DFT results

We ran RPBE on PBEsol geometries on helium interstitial at an edge dislocation with Burgers vector b = 1/2⟨110⟩ in Al (Fm-3m, cubic) (b = 1/2⟨110⟩, ξ ∥ ⟨112⟩, (111) glide plane, defect repeated periodically every 9.8 Å along the line) (remark: the same calculation in r2SCAN missed its lab check) and found that its defect–dislocation interaction energy, with attraction counted as positive is 1.17 eV. We ran HSE06 on r2SCAN geometries on Fe on Ge's site at the perfect screw dislocation in Ge (Fd-3m) (Burgers vector 1/2⟨110⟩, line along ⟨110⟩, core structure: glide set, reconstructed with a double period, one defect per 16.1 Å of line) (remark: the same calculation in r2SCAN missed its lab check in Si; an electronic state is unsure) and found that its defect–dislocation binding energy at EF = EV + 0.17 eV, positive for attraction is 0.94 eV and its defect–dislocation binding energy at EF = EV + 0.42 eV, positive for attraction is 0.89 eV. When interstitial Cr at the Frank partial of vacancy type in Si (Fd-3m) (Burgers vector 1/3⟨111⟩, line along ⟨110⟩, fault plane (111), core structure: 5/7 ring, with every atom fourfold, one defect per 15.4 Å of line) is calculated with r2SCAN (remark: this method missed its lab check), the defect–dislocation interaction energy at defect charge q = +1, with attraction counted as positive is 0.52 eV and the defect–dislocation interaction energy at defect charge q = 0, with attraction counted as positive is 0.90 eV. When Pt-site Cr impurity at the 60° dislocation (b = 1/2⟨110⟩) in Pt (Fm-3m, cubic) (b = 1/2⟨110⟩, ξ ∥ ⟨110⟩, (111) glide plane, defect repeated periodically every 8.3 Å along the line) is calculated with PBEsol (remark: the same calculation in r2SCAN missed its lab check in other metals), the defect–dislocation interaction energy, with attraction counted as positive is 0.03 eV. When Be_Ga at the Ga core of the 90° Shockley partial dislocation in GaSb (F-43m, cubic) (Burgers vector 1/6⟨112⟩, line along ⟨110⟩, glide plane (111), core structure: glide set, with the double-period reconstruction, one defect per 17.3 Å of line) is calculated with HSE06 on r2SCAN geometries (remark: the same calculation in r2SCAN missed its lab check in Si; only the best place tried, as it's hardly bound or is repelled; includes the potential of a charged line, which depends on the cell; an electronic state is unsure), the defect–dislocation interaction energy at defect charge q = -1, with attraction counted as positive is -0.19 eV. We ran r2SCAN on Li interstitial at the In-core 90° Shockley partial dislocation in InP (F-43m, cubic) (Burgers vector 1/6⟨112⟩, line along ⟨110⟩, glide plane (111), core structure: glide set, with the double-period reconstruction, one defect per 16.7 Å of line) (remark: this method missed its lab check in Si; includes the potential of a charged line, which depends on the cell) and found that its defect–dislocation binding energy at EF = EV + 0.54 eV, positive for attraction is 0.35 eV and its defect–dislocation binding energy at EF = EV + 1.03 eV, positive for attraction is 0.35 eV. We ran r2SCAN on Cr on Si's site at the Si core of the basal 90° Shockley partial in SiC (P63mc) (4H polytype, Burgers vector 1/3⟨1-100⟩, line along ⟨11-20⟩, glide plane (0001), core structure: glide set, with the double-period reconstruction, one defect per 12.3 Å of line) (remark: this method missed its lab check in Si) and found that its defect–dislocation interaction energy at defect charge q = 0, with attraction counted as positive is 0.62 eV, its defect–dislocation interaction energy at defect charge q = +1, with attraction counted as positive is 1.62 eV and its defect–dislocation interaction energy at defect charge q = -1, with attraction counted as positive is 1.25 eV. We ran HSE06 on r2SCAN geometries on C_Sb at the Sb core of the 30° Shockley partial dislocation in AlSb (F-43m, cubic) (Burgers vector 1/6⟨112⟩, line along ⟨110⟩, glide plane (111), core structure: glide set, with its core atoms paired along the line, one defect per 17.5 Å of line) (remark: the same calculation in r2SCAN missed its lab check in Si; includes the potential of a charged line, which depends on the cell) and found that its defect–dislocation interaction energy at defect charge q = -1, with attraction counted as positive is 0.75 eV. When P substituting for As at the Ga core of the Lomer edge dislocation in GaAs (F-43m, cubic) (Burgers vector 1/2⟨110⟩, line along ⟨110⟩, glide plane (001), core structure: 5/7 ring, one defect per 16.0 Å of line) is calculated with HSE06 on r2SCAN geometries (remark: the same calculation in r2SCAN missed its lab check in Si; the crystal between the cell's cores is strongly sheared), the defect–dislocation interaction energy at defect charge q = 0, with attraction counted as positive is 0.20 eV. We ran HSE06 on r2SCAN geometries on Fe on Ga's site at the threading edge (a-type) dislocation in GaN (P63mc) (Burgers vector 1/3⟨11-20⟩, line along [0001], glide plane (1-100), core structure: 8 ring, one defect per 10.4 Å of line) (remark: the same calculation in r2SCAN missed its lab check in Si) and found that its defect–dislocation interaction energy at defect charge q = 0, with attraction counted as positive is 0.43 eV and its defect–dislocation interaction energy at defect charge q = +1, with attraction counted as positive is 1.39 eV. When interstitial H at the P-core 90° Lomer dislocation in GaP (F-43m, cubic) (Burgers vector 1/2⟨110⟩, line along ⟨110⟩, glide plane (001), core structure: 5/7 ring, one defect per 15.4 Å of line) is calculated with HSE06 on r2SCAN geometries (remark: the same calculation in r2SCAN missed its lab check in Si; may be much too strong, as the cell's other dislocations add to the shear; includes the potential of a charged line, which depends on the cell; the crystal between the cell's cores is strongly sheared), the dislocation binding energy with the Fermi level at the middle of the band gap, positive if attractive, defect charge +1 in the bulk and -1 at the dislocation core is 1.11 eV, the defect–dislocation interaction energy at defect charge q = +1, with attraction counted as positive is 0.50 eV and the defect–dislocation interaction energy at defect charge q = -1, with attraction counted as positive is 1.48 eV. We ran r2SCAN on oxygen interstitial at the 90° Shockley partial in C (Fd-3m, cubic) (Burgers vector 1/6⟨112⟩, line along ⟨110⟩, glide plane (111), core structure: glide set, with the double-period reconstruction, one defect per 10.1 Å of line) (remark: this method missed its lab check in Si) and found that its defect–dislocation interaction energy at defect charge q = 0, with attraction counted as positive is 5.88 eV. When Fe_Al at the Al core of the 90° Shockley partial dislocation in AlAs (F-43m, cubic) (Burgers vector 1/6⟨112⟩, line along ⟨110⟩, glide plane (111), core structure: glide set, with the double-period reconstruction, one defect per 16.1 Å of line) is calculated with r2SCAN (remark: this method missed its lab check in Si; includes the potential of a charged line, which depends on the cell), the dislocation binding energy with the Fermi level at the middle of the band gap, positive if attractive, defect charge -1 in the bulk and +1 at the dislocation core is 0.87 eV and the defect–dislocation interaction energy at defect charge q = -1, with attraction counted as positive is 0.04 eV. When Ge on Al's site at the threading edge (a-type) dislocation in AlN (P63mc) (Burgers vector 1/3⟨11-20⟩, line along [0001], glide plane (1-100), core structure: 4 ring, one defect per 10.0 Å of line) is calculated with r2SCAN (remark: this method missed its lab check in Si; the clean core has a lower form, which was corrected for; the core shifts or is rebuilt, so it depends on the defects' spacing), the defect–dislocation binding energy at EF = EV + 0.56 eV, positive for attraction is 0.30 eV and the defect–dislocation binding energy at EF = EV + 3.09 eV, positive for attraction is 2.60 eV. When a vacant oxygen site at a threading dislocation of mixed edge and screw character (Burgers vector a+c) in ZnO (P6₃mc, hexagonal) (Burgers vector b = 1/3⟨11-23⟩, ξ ∥ [0001], glide plane (1-100), most stable core structure found, defect spacing of 10.4 Å along the dislocation line) is calculated with r2SCAN (remark: this method missed its lab check in Si; may not be converged with the cell's size), the defect–dislocation interaction energy at defect charge q = +2, with attraction counted as positive is 1.92 eV and the defect–dislocation interaction energy at defect charge q = 0, with attraction counted as positive is 0.87 eV. When Au-site Zr impurity at the 60° dislocation (b = 1/2⟨110⟩) in Au (Fm-3m, cubic) (b = 1/2⟨110⟩, ξ ∥ ⟨110⟩, (111) glide plane, defect repeated periodically every 8.7 Å along the line) is calculated with PBEsol (remark: the same calculation in r2SCAN missed its lab check in other metals), the defect–dislocation interaction energy, with attraction counted as positive is 0.03 eV. We ran RPBE on PBEsol geometries on substitutional Zn on the Nb site at the 1/2⟨111⟩ screw dislocation in Nb (Im-3m, cubic) (1/2⟨111⟩ dislocation, line along ⟨111⟩, one defect every 8.5 Å along the dislocation) (remark: the same calculation in r2SCAN missed its lab check in other metals) and found that its defect–dislocation interaction energy, with attraction counted as positive is 0.12 eV. We ran RPBE on PBEsol geometries on substitutional Sc (Ag site) at the 1/2⟨110⟩ dislocation of edge character in Ag (Fm-3m, cubic) (b = 1/2⟨110⟩, ξ ∥ ⟨112⟩, (111) glide plane, defect repeated periodically every 9.9 Å along the line) (remark: the same calculation in r2SCAN missed its lab check) and found that its defect–dislocation interaction energy, with attraction counted as positive is 0.06 eV. We ran dielectric-dependent r2SCAN hybrid on r2SCAN geometries on interstitial Cu at the perfect screw dislocation in ZnSe (F-43m) (Burgers vector 1/2⟨110⟩, line along ⟨110⟩, lowest core structure found, one defect per 16.0 Å of line) (remark: the same calculation in r2SCAN missed its lab check in Si; the core shifts or is rebuilt, so it depends on the defects' spacing) and found that its defect–dislocation interaction energy at defect charge q = +1, with attraction counted as positive is 0.98 eV. We ran r2SCAN on PBEsol geometries on Zn on Ta's site at the 1/2⟨111⟩ screw dislocation in Ta (Im-3m) (Burgers vector 1/2⟨111⟩, line along ⟨111⟩, one defect per 8.5 Å of line) (remark: this method missed its lab check) and found that its defect–dislocation interaction energy, with attraction counted as positive is 0.30 eV. We ran RPBE on PBEsol geometries on substitutional Ar (Rh site) at the 1/2⟨110⟩ dislocation of edge character in Rh (Fm-3m, cubic) (b = 1/2⟨110⟩, ξ ∥ ⟨112⟩, (111) glide plane, defect repeated periodically every 9.3 Å along the line) (remark: the same calculation in r2SCAN missed its lab check in other metals) and found that its defect–dislocation interaction energy, with attraction counted as positive is 1.43 eV.